First-principles data

Compound & Symmetry & System & Method & Remark & Result \\
\hline
initially bare Mo(110), after adsorbing 3.6 F per nm² & - & 0.84 nm² cell & RPBE//r2SCAN+rVV10 & r2SCAN+rVV10 missed its lab check on level shifts & φ 4.40 eV; work function change relative to the unmodified surface 0.02 eV \\
pseudomorphic Re film on V(110) & - & θ = 2 ML & r2SCAN+rVV10 & the slab's magnetism may be an artefact & E$_{vac}$ − E$_F$ 5.54 eV; closest film–substrate contact to V, first film layer 2.60 Å; Bader charge q per atom, first atomic layer -0.34 e; magnitude of the Hirshfeld spin moment per top-layer atom 0.00 Bohr magnetons; surface d-band center vs. E$_F$, top layer -1.20 eV \\
clean Cu(111) surface after uptake of 4.6 O atoms/nm² & - & simulation cell with a 0.66 nm² cross-section parallel to the surface & r2SCAN+rVV10 & this method missed its lab check on level shifts & φ 5.78 eV; work function change relative to the unmodified surface 0.83 eV \\
cobalt aluminide & Pm$\bar{3}$m & free-standing 2.4 nm thick (110) film, 12-layer slab & r2SCAN on rescaled PBEsol geometries & this method missed its lab check on elements' work functions & electron work function 4.90 eV \\